According to optB88-vdW//rev-vdW-DF2, *SiH₄ → *SiH₃ + *H on Mo(110) predosed with oxygen to 8.0 atoms nm⁻² (slab area 1.12 × 10⁻¹⁴ cm² per cell) (remark: the same calculation in rev-vdW-DF2 missed its lab check on clean surfaces' barriers; the layer rearranges into a higher form than its reference, and a lower one may exist; the top lies below the separated reactants or products) has a transition-state energy relative to the gas-phase reactant of -1.68 eV.